{"formula": "Se-decorated O vacancy near the interface of amorphous Al₂O₃ on amorphous InGaZnO₄", "case": "0.6 angstroms inside the Al₂O₃ (amorphous) from interface 1", "xc": "HSE", "remark": "one site in one model; a lower structure may be missing; the passivant doesn't stay bonded at the defect; includes a wider rearrangement of the stack; its depth differs with its charge; not checked against measurements", "passivation reaction energy (negative if exothermic) exchanging atoms with trigonal Se (Fermi level at mid-gap of amorphous InGaZnO4) [eV]": 1.71, "energy of the passivation reaction with H₂Se that releases H₂ (negative = exothermic), E_F at midgap of amorphous InGaZnO₄ [eV]": 1.70}